First-principles data

Au5 Ga4 Sr2 (space group Fmmm) / r²SCAN / interband ε2 (3 eV): 8.3 / interband ε2 (5 eV): 4.9
Rh1 Si1 Zr1 (space group P2$_1$/m) / r²SCAN / interband ε2 (3 eV): 16 / interband ε2 (5 eV): 9.0
La1 Pt3 Si2 (space group C2/m) / r²SCAN / interband ε2 (0.5 eV): 89 / interband ε2 (0.75 eV): 65 / interband ε2 (1 eV): 49 / interband ε2 (1.25 eV): 33 / interband ε2 (1.5 eV): 22 / interband ε2 (2 eV): 14
La2 Pd1 Zn3 (space group Pmm2) / r²SCAN / interband ε2 (0.5 eV): 115 / interband ε2 (0.75 eV): 74 / interband ε2 (1 eV): 46 / interband ε2 (1.25 eV): 27 / interband ε2 (1.5 eV): 18 / interband ε2 (2 eV): 11